Simulation summary

According to BLYP, Y2Si2O7 (space group Fd-3m) (+1% uniaxial strain along [110]) has a conduction-band effective mass of 0.38 m₀.
According to r2SCAN+rVV10, Pb2Sn6Se7S (space group Cm) (+1% biaxial strain in the (010) plane) has a conduction-band effective mass of 0.20 m₀.
At the r2SCAN+D3(BJ) level, C2HgN2Se2 (space group P2_1/c) (-1% [010] uniaxial strain) shows a conduction-band effective mass of 1.04 m₀.
At the LDA level, KAlSnPbO6 (space group R3) shows a conduction-band effective mass of 0.26 m₀.
At the LDA level, CSe2 (space group Pa-3) (at 6 gigapascals) shows a conduction-band effective mass of 1.42 m₀.
According to LDA, C2H18CdN2O12S2 (space group P-1) (at 0.5 gigapascals) has a conduction-band effective mass of 1.07 m₀.
At the PBEsol level, RbYO2 (space group R-3m) shows a conduction-band effective mass of 0.58 m₀.
At the PBEsol level, BeTiIrGa (space group F-43m) (remark: doubtful) shows a conduction-band effective mass of 3.97 m₀.